Calculated properties

With r2SCAN+rVV10, we obtain for C2H6(ads) on bare monoclinic-phase HfO2(001) (coverage 0.95 per nm², intact) (remark: the surface is metastable, as it has a lower form) a shortest bond from adsorbate H to surface Hf of 2.40 Å, a largest change in C-H bond length on adsorption of 0.016 Å and a largest change in C-C bond length on adsorption of -0.006 Å.